* bare buckled-dimer Ge(100)-p(2×2) + Cl (12.5 nm⁻²), recoil ejection of GeCl2 from the surface, individual trajectory after a 3.313 eV surface-normal kick toward the vacuum on GeCl₂ as a whole, linked to the slab by 2 Ge–Ge bonds, its Ge located 1.46 Å below the uppermost atom, 1.28 nm² cell at 0 K: r2SCAN molecular dynamics outward z-displacement of GeCl₂ at time 386.46 fs 3.51 angstrom, outward z-displacement of GeCl₂ at time 493.64 fs 4.01 angstrom, outward z-displacement of GeCl₂ at time 605.27 fs 4.50 angstrom